Calculated properties

Formula	Case	Functional	Remark	Electron potential energy in vacuum outside the positive polar surface minus that outside the negative one [eV]
freestanding Hf<sub>0.5</sub>Zr<sub>0.5</sub>O<sub>2</sub> membrane with (101) faces and 8 cation layers, derived from the polar oIII polymorph (Pca2_1)	polar axis c, Hf and Zr in alternate planes, with 1 × (O replaced by N on the positive face and H⁺ added on the negative face) per 37 Å² cell	r2SCAN+rVV10	not checked against measurements; sensitive to the arrangement of H	0.75